Y3Ni2Al7 (space group R-3m) by r2SCAN -> states at the Fermi level 0.45 per eV per atom
RbPdH2 (space group Cmcm) by r2SCAN -> states at the Fermi level 0.14 per eV per atom
ZrNi2Pt (space group Cmcm) by r2SCAN -> states at the Fermi level 0.27 per eV per atom
Ca2Pd3As2 (space group C2/m) by r2SCAN -> states at the Fermi level 0.44 per eV per atom